DFT results

Formula	Symmetry	Case	Functional	Remark	Result
amorphous gallium-zinc oxide (2:1 Ga:Zn)	-	O atom (bonded to 2 Ga and 2 Zn; 3.86 Å from the defect) at an O vacancy holding one H (charge +1; as H on metal; the missing O was bonded to 2 Ga and 1 Zn; nearest metals Ga at 1.7 Å, Zn at 2.0 Å, Ga at 2.5 Å, Zn at 2.9 Å and Ga at 3.1 Å)	HSE06 on r2SCAN geometries	such values missed their lab check; a learned potential made the glass; includes a lasting rearrangement of the glass	C_Q(¹⁷O) 2.97 MHz
alpha-Al2O3	R-3c	defect pair of aluminum-site carbon and aluminum-site zinc, charge +1, C1 symmetry, atom: the defect's C, with 3 O as neighbours	r²SCAN	-	Einstein frequency along the stiffest axis (all other atoms fixed) 1265 cm^-1; Einstein-oscillator wavenumber ν̃_E for one atom vibrating along its second-stiffest axis in an otherwise rigid lattice 1208 cm^-1; single-atom vibrational frequency in the softest direction with all other atoms frozen 724 cm^-1